Simulation summary

r²SCAN predicts that V_As near the In0.5Al0.5As/In0.5Ga0.5As(001) interface, with the In0.5Al0.5As pseudomorphic (z = 6.6 Å into In0.5Ga0.5As, with z = 0 at interface 1, site surrounded by 2 Ga and 2 In nearest neighbours) (remark: one site in one model; one charge is only metastable; the same calculation in HSE06 missed its lab check) has an E_t − E_v (+3/+1), In0.5Ga0.5As of -0.52 eV and an E_t − E_v (+1/0), In0.5Ga0.5As of 0.51 eV.
TASK gives a Ga vacancy near the Al2O3/As-terminated In0.5Ga0.5As(001) interface (In0.5Ga0.5As side of interface 2, 5.4 Å in, lower (001) face of In0.5Ga0.5As with As termination against Al2O3, 4 As first neighbours) (remark: one site in one model; the defect moves or rebonds away from this site; includes a wider rearrangement of the stack; the same calculation in HSE06 missed its lab check) an E_t − E_v (-1/-3), In0.5Ga0.5As of 0.71 eV.
HSE06 gives interstitial H in the near-interface region of a pseudomorphic In0.5Ga0.5As/InP(001) heterostructure (1.1 Å into InP from interface 1, bonded to 1 P in charge state +1 and to 2 In in charge state -1) (remark: one site in one model; one charge is only metastable; its depth differs with its charge; this method missed its lab check) an E_t − E_v (+1/0), In0.5Ga0.5As of 1.10 eV, a trap level (+1/0) below E_C of In0.5Ga0.5As of -0.59 eV, an E_t − E_v (+1/0), InP of 1.57 eV, a trap level (+1/0) below E_C of InP of -0.24 eV, an E_t − E_v (+1/-1), In0.5Ga0.5As of 0.80 eV and a trap level (+1/-1) below E_C of In0.5Ga0.5As of -0.29 eV.